Simulation summary

| Formula | Symmetry | Case | Theory | Density of states within about 0.2 eV of the Fermi level [states/eV per atom] |
|---|---|---|---|---|
| Sc6Ru5Ge | Immm | (001) surface, 6.7 Å film | DFT (r2SCAN) | 1.079 |